First-principles data

| Formula | Case | Functional | Remark | Result |
|---|---|---|---|---|
| bare W(100) surface | one impact of a neutral 25 eV He atom, θ = 0° from the surface normal, impact parameters b1 = 1.45 Å and b2 = 1.70 Å (both top-layer W), T_slab = 0 K, depth = 0 at the topmost host atom, negative above | r2SCAN molecular dynamics | one trajectory, not a mean | ΔE_pot at 13.1 fs 19.34 eV; ΔE_pot at 31.6 fs 10.77 eV; ΔE_pot at 49.7 fs 11.45 eV; ΔE_pot at 67.6 fs 11.16 eV; ΔE_pot at 82.5 fs 6.39 eV; ΔE_pot at 126.7 fs 4.65 eV |
| clean Si(100)-p(2×2) with buckled dimers | one impact of a neutral 25 eV F atom, incident at 90° to the surface plane, undeflected path 1.79 and 0.84 Å from Si atoms at the top and 1.4 Å below it, respectively, target temperature 0 K, depth increasing inward from the highest host atom | r2SCAN molecular dynamics | one trajectory, not a mean | ΔE_pot at 0.6 fs -0.99 eV; ΔE_pot at 4.4 fs -1.55 eV; ΔE_pot at 8.2 fs -2.49 eV; ΔE_pot at 12 fs -3.28 eV; ΔE_pot at 15.7 fs -2.62 eV; ΔE_pot at 19.5 fs 0.49 eV |